With r2SCAN+rVV10, we obtain for KSn3Br7 in C2/m an average volume per atom of 32.0 A^3/atom. Calculations on K2Zn3F8 in C2/m with hybrid DFT (HSE06) yield a calculated band gap of 6.68 eV. Calculations on CaRh3ZnGa in P-6m2 with DFT (r2SCAN) yield a magnitude of C_Q(Ga) of 40.7 MHz and a highest nuclear quadrupole resonance frequency of gallium of 20.4 MHz. Calculations on CsKPo in P4/nmm with r2SCAN shifted to the HSE06 gap + SOC yield an ordinary refractive index at 589 nm of 2.38 and a c-axis refractive index at 589 nm of 2.52.